First-principles data

Calculations on AlK3O3 (C2/m, no. 12) with r2SCAN yield a ρ of 2.66 g/cc, an energy relative to competing phases of -20 meV/atom and a cohesive energy per atom of 4.27 eV per atom.

With r2SCAN+rVV10, we obtain for tetragonal Bi2Pd a ρ of 11.79 g/cc, a cohesive energy per atom of 3.35 eV per atom and a Fermi-level density of states of 0.417 per eV per atom. Experiment gives it a density of 11.87 g/cm³ (β, X-ray density).

Calculations on β-Si3N4 with r2SCAN+rVV10 yield a ρ of 3.21 g/cc, an energy relative to competing phases of -519 meV/atom and a cohesive energy per atom of 6.15 eV per atom. In the lab, it shows a density of 3.1 g/cm³ (β, ceramic, hot-pressed). In the lab, Si3N4 (hexagonal) shows a cohesive energy of 5.93 eV per atom (atomization energy from thermochemical data at 298 K).

With r2SCAN+rVV10, we obtain for Mg4KTe4I (P213, no. 198) a ρ of 3.74 g/cc, an energy relative to competing phases of 84 meV/atom and a cohesive energy per atom of 3.04 eV per atom.

With r2SCAN+rVV10, we obtain for Sn2ZrNa2O7 (P-1, no. 2) a ρ of 4.82 g/cc, an energy relative to competing phases of 120 meV/atom and a cohesive energy per atom of 5.24 eV per atom.

Calculations on Ti4Sn11MoO32 (Fmmm) with r2SCANh yield a ρ of 6.32 g/cc.

With r2SCAN, we obtain for Pt4Ni2MnTa (I4/mmm, no. 139) a ρ of 16.58 g/cc, a cohesive energy per atom of 5.96 eV per atom and a Fermi-level density of states of 0.519 per eV per atom.

Calculations on Hf4ZnPb2 (Cmmm) with r2SCAN+rVV10 yield a ρ of 12.36 g/cc, a cohesive energy per atom of 5.05 eV per atom and a Fermi-level density of states of 0.734 per eV per atom.

With r2SCAN+rVV10, we obtain for GeSi3 (R-3m) a ρ of 3.16 g/cc, an energy relative to competing phases of 7 meV/atom and a cohesive energy per atom of 4.62 eV per atom.

Calculations on Ti4Zr5N10 (P-1, no. 2) with r2SCAN yield a ρ of 6.08 g/cc, an energy relative to competing phases of 73 meV/atom, a cohesive energy per atom of 6.82 eV per atom and a Fermi-level density of states of 0.26 per eV per atom.

With r2SCAN, we obtain for Hf11Ge2N10 (P-3m1, no. 164) a ρ of 12.71 g/cc, an energy relative to competing phases of 97 meV/atom, a cohesive energy per atom of 7.10 eV per atom and a Fermi-level density of states of 0.25 per eV per atom.

Calculations on GaTaSi (Cmcm, no. 63) with HSE06 yield a ρ of 10.12 g/cc.

Calculations on NiHfGe (Pnma, no. 62) with r2SCAN+rVV10 yield a ρ of 11.47 g/cc, a cohesive energy per atom of 6.03 eV per atom and a Fermi-level density of states of 0.113 per eV per atom.

Calculations on SnPbCl2F4 (Cm, no. 8) with r2SCAN+rVV10 yield a ρ of 5.16 g/cc, an energy relative to competing phases of 13 meV/atom and a cohesive energy per atom of 3.84 eV per atom.

With optB86b-vdW, we obtain for BiSe2 (C2/m, no. 12) a ρ of 7.36 g/cc and an energy relative to competing phases of 23 meV/atom.

Calculations on VO (Pm-3m, no. 221) with r2SCAN yield a ρ of 5.62 g/cc, a cohesive energy per atom of 5.95 eV per atom and a Fermi-level density of states of 0.488 per eV per atom. In the lab, VO (Fm-3m) shows a density of 5.758 g/cm³. In the lab, VO (cubic, Fm-3m) shows a cohesive energy of 6.1555 eV per atom (0 K).